Calculated properties

* LiPb11Cd4Te16 in Cm: vdW-DF3-opt1 calculated E_LUMO − E_HOMO 0.000 eV
* ordered Cd0.375Hg0.125Zn0.5S in #6, Au dopant on a Zn site (site 1 of 4), 1 in 8: hybrid DFT (HSE06) calculated E_LUMO − E_HOMO 0.000 eV
* dolomite-type BaB2SnO6, vanadium dopant on a Sn site, 1 in 4: hybrid DFT (HSE06) calculated E_LUMO − E_HOMO 3.109 eV, total spin moment per cell 1 Bohr magnetons, maximum spin magnetic moment on a single atom 0.988 Bohr magnetons
* AlBN2 in P-4m2, neutral N vacancy (next to 4 Al), 32-atom cell: DD-r²SCANH calculated E_LUMO − E_HOMO 2.141 eV, total spin moment per cell 1 Bohr magnetons, maximum spin magnetic moment on a single atom 0.086 Bohr magnetons
* Cr2MnZnF8 in #12, neutral interstitial Li atom, 24-atom cell: DFT (PBEsol) (remark: not the ground state) calculated E_LUMO − E_HOMO 0.000 eV
* ordered WS0.5Te1.5 in #164, Ta dopant on a W site (next to 6 Te), 1 in 12: DFT (LDA) calculated E_LUMO − E_HOMO 0.000 eV
* RbNa2Au3Bi2 in #166, Ba dopant on a Rb site, 1 in 4: N12 calculated E_LUMO − E_HOMO 0.000 eV
* IGZO (InGaZnO4) in #160, Er dopant on an In site, 1 in 4: TASK calculated E_LUMO − E_HOMO 1.729 eV
* Ga7BAs4Sb4 in Amm2, In substituting for Ga (site 3 of 5), 1 in 14: SCAN+rVV10 calculated E_LUMO − E_HOMO 0.020 eV
* FrY2F7 in #65, neutral Y-site vacancy, 30-atom cell: DD-RSH-CAM calculated E_LUMO − E_HOMO 6.689 eV, total spin moment per cell 3 Bohr magnetons, maximum spin magnetic moment on a single atom 0.973 Bohr magnetons
* In5GaNAs5 in #1: hybrid DFT (HSE06) calculated E_LUMO − E_HOMO 0.104 eV
* Cu2WO4 in #2, Be dopant on a Cu site (site 1 of 5), 1 in 8: DD-r²SCANH calculated E_LUMO − E_HOMO 1.450 eV, total spin moment per cell 1 Bohr magnetons
* ordered In0.8Ga0.2As0.6Sb0.4 in #8: HSEsol calculated E_LUMO − E_HOMO 0.000 eV
* NiRhF6 in #149: HSE12s calculated E_LUMO − E_HOMO 2.659 eV, maximum spin magnetic moment on a single atom 1.829 Bohr magnetons
* galena (lead sulfide): DFT (PBEsol) calculated E_LUMO − E_HOMO 0.195 eV
* ZnAl2SeTe3 in #1, neutral Se antisite on the Al site (site 1 of 2), 35-atom cell: HISS calculated E_LUMO − E_HOMO 0.898 eV, total spin moment per cell 1 Bohr magnetons, maximum spin magnetic moment on a single atom 0.198 Bohr magnetons
* In5AlN5As in #156, Ge dopant on an Al site, 1 in 4: HSE12 calculated E_LUMO − E_HOMO 0.000 eV, maximum spin magnetic moment on a single atom 0.176 Bohr magnetons
* In4GaN5 in R3m, neutral F interstitial, 30-atom cell: DFT (LDA) calculated E_LUMO − E_HOMO 0.000 eV
* Al2Ge2O7 in #11, neutral Al antisite on the Ge site (site 1 of 2), 44-atom cell: DD-r²SCANH calculated E_LUMO − E_HOMO 4.205 eV, total spin moment per cell 1 Bohr magnetons, maximum spin magnetic moment on a single atom 0.471 Bohr magnetons
* Zr4CoAg in #124: hybrid DFT (HSE06) calculated E_LUMO − E_HOMO 0.000 eV
* NaAuS2O8 in #14, neutral O-site vacancy (site 2 of 4), 48-atom cell: HSEsol calculated E_LUMO − E_HOMO 3.071 eV
* ordered Cu2ZnSnSe0.25S3.75 in #8: DFT (PBEsol) calculated E_LUMO − E_HOMO 0.000 eV
* ZrSe3 in P21/m, W substituting for Zr, 1 in 12: SCAN+rVV10 calculated E_LUMO − E_HOMO 0.000 eV
* LuVNO in #123, neutral O-site vacancy, 32-atom cell: DFT (PBEsol) calculated E_LUMO − E_HOMO 0.000 eV
* Ta3Nb4N7 in #156: vdW-DF2 calculated E_LUMO − E_HOMO 0.000 eV
* ZrRh3B in #221, Pd dopant on a Rh site, 1 in 24: hybrid DFT (HSE06) calculated E_LUMO − E_HOMO 0.000 eV
* SnSiGe2 in P-4m2, Bi substituting for Ge (next to 4 Si), 1 in 16: hybrid DFT (HSE06) calculated E_LUMO − E_HOMO 0.000 eV
* cuprite cuprous oxide, Sb dopant on a Cu site, 1 in 16: DFT (r2SCAN) calculated E_LUMO − E_HOMO 0.000 eV
* SnPtO4 in #109, F dopant on an O site (next to 1 Pt and 2 Sn), 1 in 16: hybrid DFT (HSE06) (remark: doubtful: two programs disagree under PBEsol) calculated E_LUMO − E_HOMO 1.767 eV, total spin moment per cell 1 Bohr magnetons, maximum spin magnetic moment on a single atom 0.567 Bohr magnetons
* In6AsSb5 in #5: DFT (r2SCAN) calculated E_LUMO − E_HOMO 0.029 eV
* Sn5Ge3Si4 in P1, neutral Ge vacancy (next to 1 Ge, 2 Si and 1 Sn), 24-atom cell: DFT (r2SCAN) calculated E_LUMO − E_HOMO 0.000 eV
* YAsS in #62, P dopant on a S site, 1 in 16: DFT (PBEsol) calculated E_LUMO − E_HOMO 0.000 eV